Q: What does r2SCAN give for Pt9Ag17As (R3m)?
A: The calculated density is 13.65 g cm⁻³, the E_hull (compound itself excluded from the hull) is 41 meV/atom, the atomization energy per atom is 3.85 eV per atom and the D(EF) is 0.43 per eV per atom.

Task: estimate the r2SCAN result for Ti2ZnAl3 (Cmmm).
Answer: calculated density 4.33 g cm⁻³, E_hull (compound itself excluded from the hull) 0 meV/atom, atomization energy per atom 4.03 eV per atom and D(EF) 0.48 per eV per atom

Task: estimate the r2SCAN result for trigonal LiNi2S2 (No. 164).
Answer: calculated density 4.42 g cm⁻³, E_hull (compound itself excluded from the hull) 90 meV/atom, atomization energy per atom 4.04 eV per atom and D(EF) 0.72 per eV per atom

Q: What does r2SCAN give for tetragonal Hf3Al2 (No. 136)?
A: The calculated density is 10.00 g cm⁻³, the E_hull (compound itself excluded from the hull) is 37 meV/atom, the atomization energy per atom is 5.63 eV per atom and the D(EF) is 0.92 per eV per atom.
Experiment gives Hf3Al2 (P42/mnm) a density of 9.941 g/cm³ (X-ray).

Task: estimate the r2SCAN result for cubic LiTmCu4 (No. 216).
Answer: calculated density 8.24 g cm⁻³, E_hull (compound itself excluded from the hull) -6 meV/atom and D(EF) 0.62 per eV per atom

Task: estimate the r2SCAN+rVV10 result for orthorhombic BaZn2O3 (No. 71).
Answer: calculated density 6.65 g cm⁻³, E_hull (compound itself excluded from the hull) 3 meV/atom and atomization energy per atom 4.43 eV per atom

Q: What does r2SCAN+rVV10 give for Bi24OsSb7S48 (P1)?
A: The calculated density is 6.05 g cm⁻³, the E_hull (compound itself excluded from the hull) is 65 meV/atom and the atomization energy per atom is 3.32 eV per atom.

Task: estimate the LDA result for orthorhombic CaNiGa4 (No. 63).
Answer: calculated density 6.46 g cm⁻³, E_hull (compound itself excluded from the hull) 12 meV/atom and D(EF) 0.32 per eV per atom

Task: estimate the r2SCAN+rVV10 result for Ag2CdSiTe2S2 (C2).
Answer: calculated density 5.41 g cm⁻³, E_hull (compound itself excluded from the hull) 92 meV/atom and atomization energy per atom 3.29 eV per atom

Task: estimate the r2SCAN+rVV10 result for LaVSb3 (Pbcm).
Answer: calculated density 7.13 g cm⁻³, E_hull (compound itself excluded from the hull) -1 meV/atom, atomization energy per atom 4.25 eV per atom and D(EF) 0.40 per eV per atom

Q: What does r2SCAN give for tetragonal YPd8 (No. 139)?
A: The calculated density is 10.89 g cm⁻³, the E_hull (compound itself excluded from the hull) is 3 meV/atom, the atomization energy per atom is 4.50 eV per atom and the D(EF) is 1.05 per eV per atom.

Task: estimate the r2SCAN result for cubic TiNbRe2 (No. 225).
Answer: calculated density 13.65 g cm⁻³, E_hull (compound itself excluded from the hull) -13 meV/atom, atomization energy per atom 6.99 eV per atom and D(EF) 0.49 per eV per atom